Simulation summary

Ni8Co3Mn3O16 (C2/m) (element: Co, temperature: 1500, vacancies: 0) was studied in PET-OMat, by classical dynamics, where its log₁₀ of the cobalt tracer diffusion coefficient D* (or its upper limit) in the pristine crystal at 1500 K, from MD with a universal interatomic potential equals -6.14 cm²/s.